DFT results

Compound, Space group, System, Theory, Remark, Highest-frequency Γ mode without LO–TO splitting [cm⁻¹]
TaNbWCu3, Pm, -, DFT (PBEsol), without LO-TO splitting, 246
Al4GeO8, C2/m, -1% uniaxial strain along [100], DFT (r2SCAN), without LO-TO splitting, 910